Formula  Space group  Case  Theory  Remark  Magnetization M [μB/atom]
Ni2CoMnB2  Fmm2  (110) facet, thickness t = 3.6 Å  GGA-PBEsol  doubtful  0.75
spinel Ni2ZnO4  -  -  r²SCAN  -  0.29
Co  -  slab model of the (111) surface, ~10 Å thick, outermost Co replaced by Pd  vdW-DF  -  1.08
ReK2I4Cl2  I4/mmm  -  r²SCAN  -  0.33
ZnCdNi4O8  F-43m  -  LDA  -  0.25
CrCoS2Br2  Pmm2  -  r²SCAN  -  0.50
MnBi  P63/mmc  (11-20) surface, 8.4 Å film  LDA  -  1.70
Ca2Ti2MnO8  C2/m  (110) surface, 15.6 Å film  GGA-PBEsol  -  0.23